crystal	symmetry	system	method	remark	theoretical E<sub>g</sub> [eV]
La<sub>3</sub>PAs<sub>2</sub>	Immm, #71	(001) surface plane, 12.9 Å film	HSE06	doubtful: the gap is so narrow that the bands may be crossed or inverted	0.14